Computed values

SevenNet-0 (machine-learned potential) predicts that NaHf2ZrO6 (Cm) (remark: doubtful: the cell and its end members may not have kept one structure) has an enthalpy of mixing ΔH_mix from the Cm end members NaZr3O6 and NaHf3O6 of -9.563 meV atom⁻¹.